Ag₃CuIn₄Te₈ (No. 81), (101)-oriented surface, terminated by Ag over Ag and 2 Te, from the bulk band edges; r²SCAN+rVV10; valence band maximum below the vacuum level 5.06 eV
ZnGeF6 (R-3), (01-12) surface, ending in F over 2 F, from the bulk band edges; r²SCAN; valence band maximum below the vacuum level 10.70 eV
NiV₄S₈ (No. 12), (201̄)-oriented surface, terminated by Ni over S, 2 S, S and V, from the bulk band edges; r²SCAN; valence band maximum below the vacuum level 4.54 eV
BaAgSeF (No. 129), (102)-oriented surface, terminated by AgF over Se, from the bulk band edges; HSE; valence band maximum below the vacuum level 4.57 eV
SrGa₂O₄ (No. 40), (100)-oriented surface, terminated by SrO over GaO, from the bulk band edges; r²SCAN; valence band maximum below the vacuum level 6.25 eV
PbZrO₄ (No. 88), (001)-oriented surface, terminated by 2 O over PbZr, from the bulk band edges; r²SCAN; valence band maximum below the vacuum level 7.40 eV
RbMgCl₃ (No. 194), (101̄1)-oriented surface, terminated by Rb (out of RbCl) over RbCl₃, RbCl and Mg, from the bulk band edges; r²SCAN+rVV10; valence band maximum below the vacuum level 6.35 eV
CsSbO₂ (No. 15), (110)-oriented surface, terminated by Cs over O, from the bulk band edges; r²SCAN; valence band maximum below the vacuum level 3.22 eV
BaSiN2 (Cmce), (041) surface, ending in Ba over N and SiN, from the bulk band edges; r²SCAN; valence band maximum below the vacuum level 2.38 eV
Ta₂Co₂AlSb (No. 122), (101)-oriented surface, terminated by TaSb over Co and TaAl, from the bulk band edges; r²SCAN; valence band maximum below the vacuum level 4.69 eV
TiTaO4 (I41md), (310) surface, ending in 2 O over 2 O, TiTa and 2 O, from the bulk band edges; r²SCAN+U; valence band maximum below the vacuum level 5.18 eV
C₁₀H₈CdClN₃O₂ (No. 2), (100)-oriented surface, terminated by a half-occupied layer of H over H, from the bulk band edges; r²SCAN+rVV10; valence band maximum below the vacuum level 5.55 eV
BiSb3S6 (P21/m), (10-1) surface, ending in S over Sb and S, from the bulk band edges; r²SCAN+rVV10; valence band maximum below the vacuum level 5.61 eV
LaNiBi (No. 216), (100)-oriented surface, terminated by a half-occupied layer of Ni over LaBi, from the bulk band edges; HSE; valence band maximum below the vacuum level 3.67 eV
Ir3Si7 (Im-3m), (211) surface, ending in half a plane of Si over 2 Si, from the bulk band edges; r²SCAN; valence band maximum below the vacuum level 4.74 eV
Mg₂HgZn₂Se₅ (No. 119), (001)-oriented surface, terminated by a half-occupied layer of Hg over Se, from the bulk band edges; r²SCAN+rVV10; valence band maximum below the vacuum level 5.59 eV
wollastonite (CaSiO₃) (No. 2), (101̄)-oriented surface, terminated by O (out of Ca₂O) over 2 Ca (out of Ca₂O) and O, from the bulk band edges; r²SCAN; valence band maximum below the vacuum level 6.01 eV
NiMn(SeO4)2 (P-3m1), (0001) surface, ending in O over half a plane of Mn and Se, from the bulk band edges; r²SCAN+U; valence band maximum below the vacuum level 6.95 eV
Ca2FeGaO5 (Pnma), (001) surface, ending in 2 O over O, from the bulk band edges; r²SCAN+U; valence band maximum below the vacuum level 5.70 eV
AgAsS (No. 62), (010)-oriented surface, terminated by a half-occupied layer of AgAsS over AgAsS, from the bulk band edges; HSE; valence band maximum below the vacuum level 4.85 eV
RbYTe₂ (No. 194), (101̄1)-oriented surface, terminated by a half-occupied layer of Y over Rb, from the bulk band edges; HSE; valence band maximum below the vacuum level 4.00 eV
luzonite Ga₀.₇₅Al₀.₂₅As (No. 215), (100)-oriented surface, terminated by a half-occupied layer of Ga over 2 As, from the bulk band edges; r²SCAN; valence band maximum below the vacuum level 4.96 eV
Y3VO7 (C2221), (011) surface, ending in O over O, O and 3 O, from the bulk band edges; HSE; valence band maximum below the vacuum level 7.14 eV
MgHgSe2 (R3m), (01-18) surface, ending in HgSe (out of MgHgSe2) over MgHgSe2, from the bulk band edges; r²SCAN+rVV10; valence band maximum below the vacuum level 6.00 eV
C2H6K3O8P (P-1), (010) surface, ending in half a plane of K over H, from the bulk band edges; r²SCAN+rVV10; valence band maximum below the vacuum level 4.75 eV
CsK₂Sc(PO₄)₂ (No. 164), (0001)-oriented surface, terminated by a half-occupied layer of Cs over O, from the bulk band edges; HSE; valence band maximum below the vacuum level 6.20 eV
Ba₃P₆O₆N₈ (No. 147), (101̄0)-oriented surface, terminated by P over O, from the bulk band edges; r²SCAN; valence band maximum below the vacuum level 5.14 eV
AgCu₃In₄Te₈ (No. 1), (102)-oriented surface, terminated by Te over Cu₂In₂Te₂, from the bulk band edges; r²SCAN+rVV10; valence band maximum below the vacuum level 4.89 eV
PbF₂ (No. 225), (110)-oriented surface, terminated by PbF₂ over PbF₂, from the bulk band edges; HSE; valence band maximum below the vacuum level 7.03 eV
BaSr₂V₂O₈ (No. 166), (0001)-oriented surface, terminated by Sr over 3 O, from the bulk band edges; HSE; valence band maximum below the vacuum level 5.81 eV
2H-WSe₂ (No. 194), (0001)-oriented surface, terminated by Se over W, from the bulk band edges; r²SCAN+rVV10; valence band maximum below the vacuum level 5.03 eV; vs experimental value: ionisation energy = 5.3 eV ((0001) face, photoemission)
CaIr₂P₂ (No. 154), (0001)-oriented surface, terminated by a half-occupied layer of CaIr over P, from the bulk band edges; r²SCAN; valence band maximum below the vacuum level 4.48 eV